DFT results

| Crystal | Case | Method | On-site force constant of Zn (softest direction) [eV/Å²] | On-site force constant of Zn (intermediate direction) [eV/Å²] | On-site force constant of Zn (stiffest direction) [eV/Å²] |
|---|---|---|---|---|---|
| GaN | Zn interstitial defect (Znᵢ), neutral | DFT-PBEsol | 10.3 | 11.1 | 20.0 |